ordered Mg0.5Zn0.5Se in No. 115, As interstitial (As_i), chemically ordered alloy, growth conditions giving the lowest formation energy, Δμ(As) = 0 eV with respect to elemental As by r2SCAN+rVV10 with HSE06 band edges (remark: a lower state may be missing; not checked against measurements) => formation energy with Fermi level at valence band top (charge +1) 1.32 eV, formation energy with Fermi level at valence band top (charge 0) 2.87 eV, formation energy with Fermi level at valence band top (charge -1) 4.85 eV, formation energy with Fermi level at valence band top (charge -2) 8.59 eV, formation energy with Fermi level in mid gap 2.79 eV
Ge(111), with one H on each top Ge atom, etch step (*Ge)GeH3 → *GeH + GeH2(g) (GeH2 leaving), 1.25 nm² cell by rev-vdW-DF2//r2SCAN+rVV10 (remark: r2SCAN+rVV10 missed its lab check on desorption) => reaction energy (to the separated products) 2.20 eV
a-GaZnO (Ga:Zn = 5:1), O atom (bonded to 3 Ga at 1.85 to 1.87 Å), melt-quench model no. 6, without defects by LAK on r2SCAN geometries (remark: such values missed their lab check; a learned potential made the glass) => quadrupole coupling C_Q of ¹⁷O 4.28 MHz
t-ZrO2 (001) slab in vacuum (P42/nmc, 6 cation layers), indices for (a, b, c) = (3.6, 3.6, 5.2) Å, 2 HCl(ads) per 26 Å² on each side by HSE06 on r2SCAN+rVV10 geometries (remark: not checked against measurements; the bare film is only metastable; sensitive to the arrangement of H) => change in ionisation energy from the bare film (from the bulk band edge, mean of both faces) 1.13 eV